Task: estimate the r2SCAN+U+rVV10 result for Br5IMoSc (space group Pmma).
Answer: magnetization M 0.00 μB/atom

Q: What does r2SCAN meta-GGA give for BaCe2O6Sr (space group P21/m)?
A: The magnetization M is 0.00 μB/atom.

Q: What does r2SCAN+U give for NiO6PtRh2 (space group R3) (remark: the magnetic order is undecided)?
A: The magnetization M is 0.00 μB/atom.

Q: What does r2SCAN meta-GGA give for F2K (space group I4/mmm) (remark: the magnetic order is undecided)?
A: The magnetization M is 0.33 μB/atom.

Task: estimate the r2SCAN meta-GGA result for AsBiMn2Ni2 (space group I-42d).
Answer: magnetization M 1.36 μB/atom

Task: estimate the r2SCAN meta-GGA result for AlCuNb (space group Imma).
Answer: magnetization M 0.00 μB/atom

Q: What does r2SCAN meta-GGA give for NiSi3U2 (space group P6/mmm)?
A: The magnetization M is 0.00 μB/atom.

Task: estimate the r2SCAN meta-GGA result for Pd2SbTe (space group Fm-3m).
Answer: magnetization M 0.00 μB/atom